Computed values

- vacant N site near the interface of SiO$_{2}$ on Si$_{3}$N$_{4}$, 5.8 Å from interface 1 in a-Si$_{3}$N$_{4}$, coordinated by 3 Si: HISS (remark: one site in one model; shallow levels aren't counted; includes a wider rearrangement of the stack; probably a metastable form) stable defect charge at E$_{F}$ − E$_{V}$ = 0, with E$_{V}$ that of a-Si$_{3}$N$_{4}$ 3 e, stable charge state at the CBM of amorphous Si$_{3}$N$_{4}$ -3 e